First-principles data

Task: estimate the HSE06+rVV10 on r²SCAN+rVV10 geometries result for one Cr atom on free-standing monolayer 1T-PtS2 with two S vacancies, one in each face and as close as they can be (remark: not checked against measurements; may not be converged; the empty opening is metastable; the highest hop lies on one face, not in the crossing; leaving the opening costs more; a lower state that displaces an atom of the sheet isn't counted).
Answer: Eb for penetration through the sheet, from the most stable site 0.04 eV

Task: estimate the r2SCAN meta-GGA result for an In atom (bonded to 5 O; 3.10 Å from the defect) at an O vacancy holding one H (charge -1; as H on metal; the missing O was bonded to 3 In; nearest metals In at 1.9 Å, In at 2.0 Å, In at 2.2 Å, Zn at 3.0 Å and In at 3.1 Å) in amorphous InGaZnO₄ (remark: such values missed their lab check, which had only other elements; a learned potential made the glass; it may ionize in a larger cell; metals trap two of the electrons, and in HSE06 such forms are almost never as stable as charge +1).
Answer: ¹¹⁵In nuclear quadrupole coupling constant (C_Q) 269 MHz and asymmetry parameter η of the electric field gradient tensor 0.64